First-principles data

According to PBEsol, SnCd₂Cs₂Te₄ (#12) (-1% uniaxial strain along [100]) has a total (electronic + ionic) dielectric constant of 21.9. According to SevenNet-0 (machine-learned potential), PdRb₂F₂IBr (#6) has a Voigt–Reuss–Hill shear modulus of 5.15 GPa, an E_VRH of 13.48 GPa, a max. Γ phonon freq. (computed cell) of 327.8 cm-1, a mixing enthalpy with respect to Pmm2 Rb₂PdF₂Br₂ and Pmm2 Rb₂PdF₂I₂ of -1.535 meV/atom, a νH of 0.308 and a longitudinal acoustic velocity (polycrystalline average) of 2.139 km/s. At the SevenNet-0 (machine-learned potential) level, GaAu₂BaGe (#119) (-1.5% biaxial strain in the (110) plane) shows an average volume per atom of 23.8 A^3/atom. At the PBEsol level, BiNa₂Rb (#225) (remark: without LO-TO splitting) shows an ω_max(Γ) of 128 cm-1. At the r2SCAN0 level, MgTiIrAl (F-43m) (+1.6% biaxial strain in the (001) plane) shows a calculated band gap of 2.37 eV. At the G0W0+BSE level, ZnO₂ (#205) (-0.5% biaxial strain in the (110) plane) shows a lowest direct exciton binding energy of 1.239 eV and a refractive index at λ = 589 nm from the Bethe–Salpeter equation of 1.831. At the PBEsol level, Y₄Te₃S₄ (#12) (remark: doubtful) shows a harmonic average of the effective mass of holes over crystal directions of 0.467 mₑ. At the vdW-DF level, Ir₃Cr (#221) (remark: without LO-TO splitting) shows an ω_max(Γ) of 172 cm-1.